First-principles data

When a vacancy of Si next to interstitial H in 4H-SiC (P63mc) (4H polytype, charge -1, C3v symmetry, local vibrational mode: the 3rd highest of 3, mostly of atoms other than the defect's H, in a phonon gap) is calculated with r²SCAN (remark: the ground state's spin is unsure), the fraction of the mode's kinetic energy on a C atom 1.10 Å from the defect's H atom is 0.34, the mode kinetic energy fraction on the top contributor of 3 nearby Si atoms is 0.11, the fraction of the mode's kinetic energy on a nearby Si atom (2nd largest contribution among 3 such atoms) is 0.11, the fraction of the mode's kinetic energy on a nearby Si atom (3rd largest contribution among 3 such atoms) is 0.11 and the proportion of the vibrational mode's kinetic energy localised on the hydrogen of the defect is 0.03.

When the complex formed by a N substitutional and a monovacancy in c-Si (charge 0, Cs symmetry, local vibrational mode: the highest of 2) is calculated with r²SCAN, the proportion of the vibrational mode's kinetic energy localised on the nitrogen of the defect is 0.79, the greater of the fractional contributions to the mode kinetic energy from the 2 Si neighbours 1.84 Å away from the N of the defect is 0.09, the kinetic energy fraction of the mode localized on the smaller contributor of the 2 Si neighbors at 1.84 Å from the defect N is 0.09 and the angular deviation from ⟨110⟩ of the motion of the nitrogen atom in the defect is 0 °.

We ran r²SCAN on the complex formed by C on the Al site and Cl on the O site in alpha-Al2O3 (charge +2, C1 symmetry, local vibrational mode: the 3rd highest of 3, mostly of atoms other than the defect's C) and found that its fractional contribution to the mode's kinetic energy from the largest contributor of 3 oxygen atoms 1.29 Å from the defect's carbon is 0.33, its fractional contribution to the mode's kinetic energy from the 2nd largest contributor of 3 oxygen atoms 1.29 Å from the defect's carbon is 0.33 and its kinetic energy distribution (KED) fraction for the 3rd most contributing of 3 O atoms located 1.29 Å from the defect C is 0.33.

When B on the Si site in β-Si3N4 (charge -1, Cs symmetry, local vibrational mode: the 2nd highest of 3, mostly of atoms other than the defect's B, in a phonon gap) is calculated with r²SCAN, the fraction of the mode's kinetic energy on a nearby Si atom (3rd largest contribution among 5 such atoms) is 0.06, the fraction of the mode's kinetic energy on a nearby Si atom (4th largest contribution among 5 such atoms) is 0.03 and the fraction of the mode's kinetic energy on a nearby Si atom (5th largest contribution among 5 such atoms) is 0.02.